DFT results

Crystal	Space group	Case	Functional	net spin moment [Bohr magnetons per atom]
orthorhombic ZrCoH$_3$ (zirconium cobalt hydride)	Cmcm	(1 0 0) slab, thickness t = 5.3 Å	r2SCAN+rVV10	0.25